{"compound": "Rb2HoTmSe4", "space_group": "P2/m", "method": "HSE06", "remark": "4f levels left out", "theoretical band-gap energy [eV]": 2.73}
{"compound": "C₁₄H₁₈Br₄GeN₂", "space_group": "#12", "method": "r2SCAN+rVV10 shifted to the HSE06 gap", "lowest photon energy with direct absorption coefficient α_dir ≥ 1 μm⁻¹ [eV]": 3.52, "theoretical excess of the optical onset over the energy gap [eV]": 0.58, "lowest photon energy with direct absorption coefficient α_dir ≥ 10 μm⁻¹ [eV]": 4.98, "optical absorption coefficient for vertical transitions at a wavelength of 589 nm [per μm]": 0.00, "theoretical maximum power conversion efficiency of a 0.5 μm thick solar cell from direct absorption [%]": 1.0}